Calculated properties

fluorinated monoclinic HfO2(001), with 7.6 bridging F per nm², surface F atom (bonded to 2 Hf, and to Hf of the adsorbate; 0.1 Å above the adsorbate-free surface's top heavy atom) beside intact adsorbed HfCl4, coverage 0.95 per nm² by PBEsol ΔSCF on r2SCAN+rVV10 geometries (remark: its lab check passed, but had no case like this; one of several forms of this termination; the surface is metastable, as it has a lower form) → F 1s core-electron binding energy (CEBE) from the adsorbate-free substrate's vacuum level on a scale anchored to one measured line 691.12 eV
isolated neutral Be–Se atom pair, lowest state found, E(AB) − E(A) − E(B) by scalar-relativistic CCSD(T) (remark: not checked against measurements) → V(r = 1.4 Å) 2.199 eV, V(r = 1.5 Å) -0.103 eV, V(r = 1.6 Å) -1.496 eV